First-principles data

At the HSE12s level, Mg₄Ru₂CuAg (P4/mmm, tetragonal) (superlattice period 1 + 1) shows an average volume per atom of 15.5 Å^3/atom.
At the SevenNet-l3i5 (machine-learned potential) level, TaVCo₂Ni₂Si₆ (Pm, monoclinic) (superlattice period 2 + 2) shows an average volume per atom of 13.8 Å^3/atom.